Calculated properties

| Formula | Space group | Case | Theory | Formation enthalpy [eV] |
|---|---|---|---|---|
| TiLi2N2 | P42/nmc | neutral nitrogen monovacancy (V_N), N-rich chemical potentials | DFT-r2SCAN | 4.08 |
| Hg4Cd5ZnTe2S8 | C2 | neutral Cd vacancy, Cd-rich | r2SCAN+rVV10 | 3.09 |
| CdRb2O2 | I4/mmm | neutral cadmium monovacancy (V_Cd), Cd-rich chemical potentials | DFT-r2SCAN | 2.72 |
| Al31AgO48 | R3 | neutral oxygen monovacancy (V_O), O-rich chemical potentials | DFT-r2SCAN | 2.06 |
| Zr4As2O13 | C2 | neutral O vacancy, O-rich | DFT-r2SCAN | 1.82 |
| Nb2Mg4O9 | P-3c1 | neutral niobium monovacancy (V_Nb), Nb-rich chemical potentials | DFT-r2SCAN | 15.32 |
| Zr5HfZn3N9 | Cm | neutral zinc monovacancy (V_Zn), Zn-rich chemical potentials | DFT-r2SCAN | 0.07 |
| YLa3Si4O13 | P-1 | neutral silicon monovacancy (V_Si), Si-rich chemical potentials | DFT-r2SCAN | 1.43 |
| ZnRh2Fe | P4/mmm | neutral iron monovacancy (V_Fe), Fe-rich chemical potentials | DFT-r2SCAN | 3.07 |
| ReW2C3 | P-62m | neutral carbon monovacancy (V_C), C-rich chemical potentials | DFT-r2SCAN | 2.34 |
| Cd2Ca3As2Se2 | R-3m | neutral selenium monovacancy (V_Se), Se-rich chemical potentials | r2SCAN+rVV10 | 5.19 |
| BiAu2YLa4 | I4/mcm | neutral bismuth monovacancy (V_Bi), Bi-rich chemical potentials | r2SCAN+rVV10 | 3.88 |
| MnCo2NiAl4 | R-3m | neutral Mn vacancy, Mn-rich | DFT-r2SCAN | -0.11 |
| Zn2Ca4As2Te3 | P-3m1 | neutral tellurium monovacancy (V_Te), Te-rich chemical potentials | r2SCAN+rVV10 | 3.61 |
| V2Ta2La3SrO12 | P1 | neutral oxygen monovacancy (v_O), O-rich chemical potentials | DFT-r2SCAN | 5.76 |
| Ta2GeC | P63/mmc | neutral Ge vacancy, Ge-rich | DFT-r2SCAN | 1.90 |
| Zn2CdMgSe4 | I-42m | neutral selenium monovacancy (V_Se), Se-rich chemical potentials | r2SCAN+rVV10 | 3.46 |
| TaBe3N3 | P63/mmc | neutral nitrogen monovacancy (V_N), N-rich chemical potentials | DFT-r2SCAN | 4.37 |
| TiNiPd2 | P63/mmc | neutral Ni vacancy, Ni-rich | DFT-r2SCAN | 1.77 |
| Ca16NiS15 | Im-3m | neutral S vacancy, S-rich | DFT-r2SCAN | 5.24 |
| AlGaCu2Se2S2 | C2 | neutral selenium monovacancy (V_Se), Se-rich chemical potentials | DFT-r2SCAN | 3.08 |
| In6PtPd4Ni13N4 | Pmm2 | neutral nitrogen monovacancy (V_N), N-rich chemical potentials | DFT-r2SCAN | 0.41 |
| Al7C3N3 | P63mc | neutral nitrogen monovacancy (V_N), N-rich chemical potentials | DFT-r2SCAN | 5.19 |
| InCd2HgAgTeS4 | P1 | neutral silver monovacancy (V_Ag), Ag-rich chemical potentials | r2SCAN+rVV10 | 1.23 |
| ThSi3N | P-3m1 | neutral nitrogen monovacancy (V_N), N-rich chemical potentials | DFT-r2SCAN | 3.74 |
| Mn3Li3O8 | P4332 | neutral oxygen monovacancy (V_O), O-rich chemical potentials | DFT-r2SCAN | 0.98 |
| PbO | P4/nmm | neutral lead monovacancy (V_Pb), Pb-rich chemical potentials | DFT-r2SCAN | 4.34 |
| Chevrel-phase Mo3MgSe4 | P-1 | neutral selenium monovacancy (V_Se), Se-rich chemical potentials | r2SCANh | 3.42 |
| Ca4Li4Si2S5 | P-3m1 | neutral sulfur monovacancy (V_S), S-rich chemical potentials | DFT-r2SCAN | 5.26 |
| Bi5Pt2 | C2/c | neutral platinum monovacancy (V_Pt), Pt-rich chemical potentials | r2SCAN+rVV10 | 1.55 |
| Sr3WO6 | Cc | neutral O vacancy, O-rich | DFT-r2SCAN | 5.57 |
| MgLaSrAsO6 | R3 | neutral oxygen monovacancy (V_O), O-rich chemical potentials | DFT-r2SCAN | 4.66 |